Simulation summary

Ca2Co3O8 (space group P63mc) / r2SCAN+U / electrons per atom (filled shells, Co 3d): 6.9 / band centre from the valence band top (filled shells, Co 3d): -3.32 eV / electrons per atom (filled shells, O 2p): 5.0 / band centre from the valence band top (filled shells, O 2p): -2.75 eV
Ir₅Zn₂GaB₂ (space group P4/mbm) / r²SCAN / mean Bader basin volume (Ir): 16.9 Å³ / mean Bader basin volume (Zn): 10.2 Å³ / mean Bader basin volume (Ga): 9.8 Å³ / mean Bader basin volume (B): 5.9 Å³
C24H14O4 (space group P-1) / r2SCAN+rVV10 shifted to the HSE06 gap / onset of direct absorption at 1 per μm: 3.83 eV / calculated onset above band gap: 0.35 eV / onset of direct absorption at 10 per μm: 4.33 eV / direct absorption at 589 nm: 0.00 per μm / efficiency of an ideal solar cell 0.5 μm thick by direct absorption: 0.5 %
CaCuAuSi₂ (space group I4̄m2) / r²SCAN / mean Bader basin volume (Ca): 13.2 Å³ / mean Bader basin volume (Cu): 14.7 Å³ / mean Bader basin volume (Au): 23.7 Å³ / mean Bader basin volume (Si): 17.8 Å³
Rb2LiSbF6 (space group Fm-3m) / r²SCAN / calculated band gap: 4.60 eV
C11H13NO3S (space group P-1) / r2SCAN+rVV10 / nearest neighbours (H–N): 1.03 Å / nearest neighbours (C–H): 1.08 Å / nearest neighbours (C–O): 1.21 Å / nearest neighbours (C–C): 1.39 Å / nearest neighbours (C–S): 1.67 Å
ThAs (space group Pm3̄m) / r²SCAN / mean Bader charge (Th): 1.54 e / mean Bader charge (As): -1.54 e
AlPO₄ (space group P1̄) / r²SCAN / electrons per atom (filled shells, Al 3p): 0.7 / band centre from the valence band top (filled shells, Al 3p): -4.33 eV / electrons per atom (filled shells, P 3p): 1.1 / band centre from the valence band top (filled shells, P 3p): -5.15 eV / electrons per atom (filled shells, O 2p): 5.1 / band centre from the valence band top (filled shells, O 2p): -2.67 eV
La₅CuIn₄ (space group P4/mmm) / r²SCAN / electrons per atom (filled shells, La 5d): 2.2 / band centre from the Fermi level (filled shells, La 5d): -1.69 eV / electrons per atom (filled shells, La 4f): 0.1 / band centre from the Fermi level (filled shells, La 4f): -1.06 eV / electrons per atom (filled shells, Cu 3d): 9.7 / band centre from the Fermi level (filled shells, Cu 3d): -2.96 eV
C₂₂H₁₈Cr₂HgO₁₀ (space group P1̄) / r2SCAN+rVV10 shifted to the HSE06 gap / refractive index at 589 nm (at 34° from b): 1.88 / refractive index at 589 nm (at 23° from a): 1.97 / refractive index at 589 nm (at 27° from c): 2.23
Li₃ClF₂ (space group Immm) / r²SCAN / field gradient Vzz (Cl): -1.66 ×10²¹ V/m² / field gradient's asymmetry (Cl): 0.60 / quadrupole coupling size (Cl): 3.27 MHz / highest NQR line (Cl): 1.73 MHz / field gradient Vzz (F): 0.52 ×10²¹ V/m² / field gradient's asymmetry (F): 0.10
CsMo6Te7 (space group R-3) / r2SCAN+rVV10 / mean Bader basin volume (Cs): 38.3 Å³ / mean Bader basin volume (Mo): 15.3 Å³ / mean Bader basin volume (Te): 37.1 Å³
Y₆Co₂Te (space group Immm) / r²SCAN / states at Fermi level with spin-orbit coupling: 0.56 per eV per atom
Zr2S3 (space group P-31c) / HSE / calculated band gap: 0.00 eV
Li₄As₂O₇ (space group P1̄) / r²SCAN / bulk over shear modulus: 1.77 / longitudinal sound speed: 5.36 km/s / transverse sound speed: 3.04 km/s / mean sound speed: 3.38 km/s / Debye temperature: 445 K / minimum lattice thermal conductivity: 1.2 W/(m K)
CaCuF₆ (space group C2/m) / r²SCAN (remark: elastically unstable) / density: 3.79 g/cm³